Simulation summary

SbSBr (Pnma) / r²SCAN+rVV10 / hole effective mass in the heaviest direction 1.56 m_0 / energy separation between the highest and second-highest valence bands at the VBM k-point 0.35 eV / smallest vertical gap to the next band up among states near the conduction band edge 0.00 eV / smallest separation ΔE$_{min}$ to the next band for near-edge hole states 0.19 eV / max(⟨m$_e$*⟩, ⟨m$_h$*⟩) 1.05 m_0
BaIn2Te4 (Cccm) / r²SCAN+rVV10 / electron density-of-states effective mass 0.28 m_0 / electron effective mass in the lightest direction 0.26 m_0 / electron effective mass in the heaviest direction 0.32 m_0 / energy of the next band above the CBM at the same k-point, relative to the CBM 1.16 eV / m*$_{DOS}$,h 1.67 m_0 / lowest hole effective mass in any crystal direction 0.65 m_0
BaAl4 (I4/mmm) / r²SCAN+rVV10 / net magnetic moment μ 0.00 μB per atom
orthorhombic InOBr (Pmmn) / HSE06 / calculated lowest direct bandgap 3.51 eV